DFT results

- a single Ge adatom on Ge(100)-(2×1), with one H on each dimer atom: HSE06//r2SCAN+rVV10 (remark: the same calculation in r2SCAN+rVV10 missed its lab check on barriers) ΔE_hop, easy direction 1.109 eV, activation energy for surface diffusion by hopping, second-lowest-barrier direction 1.472 eV
- Si–O bond cleavage in SiF3-OSn(OH)3 (tin silicate cluster model) by OH⁻ in aqueous solution, 3 further explicit waters, etchant at 1 mol/L, an alternative to the lowest path found, associative path: LC-ωPBE-D3(BJ)/SMD//B3LYP-D4 (remark: this method missed its lab check; the metal has fewer neighbors than in many solids, so may react far more easily than its film; the metal may hold too few waters; forms with a further bridge, which can be much lower, were left out) free energy of activation ΔG_act (25 °C, max. rise from reactants or any prior minimum) 38.7 kJ/mol
- clean Al(111) single-crystal surface, ordered monolayer of the carboxylic acid C13H26O2 (R-COOH → RCOO* + ½ H2, R = dodecyl), 4.15 molecules per nm², 2 per cell: optB88-vdW on rev-vdW-DF2 geometries (remark: not checked against measurements; a thicker slab binds a little more weakly) SAM formation energy per molecule vs the unfunctionalized surface and gas-phase precursor (negative if exothermic) -3.26 eV
- the aqueous cleavage of the Si-N bond of Si(NH2)3-N(SiH3)2 (a cluster model of silicon nitride) by water (helped by H2PO4⁻), 3 further explicit waters, etchant at 1 mol/L, associative path: LC-ωPBE-D3(BJ)/SMD//B3LYP-D4 (remark: this method missed its lab check; another of the molecules may react from a side branch more easily; a lower path may exist; ωB97M-V's Si-N barriers are far below those from measured etch rates) free energy of activation ΔG_act (25 °C, max. rise from reactants or any prior minimum) 45.2 kJ/mol, per-bond log10 TST rate (rate in s⁻¹) for 1 M etchant at T = 25 °C 4.9
- antiferrodistortive O3SrTi, Ir-for-Ti substitution, charge +1, spin 1, about C1 symmetry, nucleus: O with 1 Ir at 1.96 Å, 1 Ti at 2.00 Å and 2 Sr at 2.65 to 2.75 Å, 1.96 Å from the atom with the most spin, mean of 2 alike: HSE06 (remark: some of the distortion may be the host's own) ¹⁷O A-tensor eigenvalue of smallest magnitude 3.09 MHz, principal component of A(¹⁷O) with the second-largest magnitude 4.20 MHz, principal component of A(¹⁷O) with the largest absolute value -13.4 MHz, core-polarization contribution to the ¹⁷O isotropic hyperfine coupling constant 3.85 MHz
- amorphous Ga-Zn mixed oxide with a molar Ga-to-Zn ratio of 1:1, O atom (bonded to 2 Ga and 1 Zn at 1.84 to 2.07 Å), defect-free, quenched sample 4: HSE06 on r2SCAN geometries (remark: such values missed their lab check; a learned potential made the glass) ¹⁷O quadrupole coupling constant (C_Q) 5.96 MHz
- co-substituted antipolar Pbca-ZrO2 with Ta at a cation fraction of 6.25% and N at an anion fraction of 3.12%, stress-free, one quasi-random Zr30Ta2O62N2 cell: HSE06 on r2SCAN+rVV10 geometries (remark: not checked against measurements) top of the occupied states relative to that of the polar Pca2_1 phase, anion-aligned -0.12 eV, CBO with respect to the polar Pca21 phase, aligned at the anions -0.15 eV
- cubic Al2Pt (Fm-3m), fluorite-type structure, under a constant hydrostatic pressure of 4 GPa, in tension along [100], other stresses relaxed, stress and strain counted from the hydrostatic state: r2SCAN (remark: not checked against measurements; in r2SCAN an instability sets in before the peak) ideal strength in tension (first peak of the true stress vs. strain curve) 43.2 GPa, critical engineering strain εc at peak tensile stress 55 %
- otherwise H-covered Si(001)-2×1, gain peak (mostly the Ge-H stretch of GeH bonded to Ge and Si) in the infrared difference spectrum (after less before, reacting groups only, field normal to the surface, 20 cm-1 line width) of the step GeH3* → GeH* + H2(g) (at the two atoms of one dimer (Ge-GeH3 and Ge-H)), 2.4 nm² cell: r2SCAN+rVV10 (remark: not checked against measurements; the product may have lower forms) infrared intensity per cell of a single line as high as the gain peak 14 km/mol
- reaction Co(tmeda)Cl2* → CoCl2* + tmeda* on Si-terminated CoSi2(111) precovered with 2.7 N(CH3)2 per nm², 1.49 nm² cell, tmeda: tetramethylethylenediamine: r2SCAN+rVV10//rev-vdW-DF2 (remark: the same calculation in rev-vdW-DF2 missed its lab check on clean surfaces' barriers; a bond is so stretched that an adsorbate may be little more than its pieces; includes a transfer of charge that depends on the cell, and is probably overstated; DFT didn't follow the whole path; further bonds break past the saddle) ETS − EIS, with the adsorbed reactant as initial state 1.41 eV
- 1T-TiS2 monolayer, free-standing, with one top-side S point vacancy and one Re atom: rev-vdW-DF2 on r2SCAN+rVV10 geometries (remark: not checked against measurements) penetration barrier through the sheet from the most stable site 1.55 eV
- hydroxylated m-HfO2(-111) (2.3 terminal OH nm⁻², 2.3 bridging OH nm⁻²), reaction O-TiCl3* + H2O → O-TiCl2(OH)* + HCl (co-reactant's ligand exchange; following O-H* + TiCl4 → O-TiCl3* + HCl; the grafted Ti is bonded to two O of the surface), 1.31 nm² cell: HSE06-D3(BJ)//r2SCAN+rVV10 (remark: r2SCAN+rVV10 missed its lab check on barriers; a higher saddle may lie on the way; the barrier may be largely the molecule's release from another site; the products lie above the transition state; the saddle covers only part of the step) Ea (from the adsorbed state) 1.33 eV, E(TS) − E(separated reactants) -0.09 eV
- 3C-CSi, C antisite on the Si site complexed with a H interstitial, 3C polytype, charge 0, C3v symmetry, local vibrational mode: the 3rd highest of 5, mostly of atoms other than the defect's H and C, degenerate, in a phonon gap: r2SCAN normalised kinetic energy distribution (KED) weight of the C atom contributing more to the mode out of 2 nearby 0.16, mode kinetic energy fraction on the largest contributor of the 3 C neighbors 1.58 Å from the defect's C 0.14, proportion of the mode's vibrational kinetic energy localised on one C neighbour 1.58 Å from the C of the defect (2nd highest of 3 such neighbours) 0.10, fraction of the mode's kinetic energy on one C atom 1.58 Å from the defect C (3rd largest among 3 such atoms) 0.08, fraction of the mode's kinetic energy on a nearby C atom (smaller contribution of 2 such atoms) 0.07
- single Ag atom adsorbed on Cu(111) at a biaxial strain of −1.5%: RPBE (remark: the same calculation in r2SCAN+rVV10 missed its lab check on metal adatoms) Ead, free-atom reference (negative for exothermic adsorption) -1.799 eV
- tetragonal NTi2 (P42/mnm), Ga-for-N substitution, rich limits set by the pure elements or spontaneous vacancies, ignoring other compounds: optB86b-vdW on r2SCAN geometries (remark: not checked against measurements) solution energy of Ga under Ti-rich conditions, relative to bulk Ga 2.54 eV, solution energy of Ga under N-rich conditions, relative to bulk Ga 6.89 eV
- orthorhombic Ni2Si (Pnma), vacancy-mediated Re diffusion, on Ni's site, paired with a vacancy of Ni, axes b < a < c: RPBE on r2SCAN geometries (remark: not checked against measurements) impurity–vacancy binding energy (positive if attractive) 0.11 eV